DFT results

At the r²SCAN level, LiPd2Bi2 (space group P-6m2, #187) shows a net magnetic moment μ of 0.00 Bohr magnetons per atom.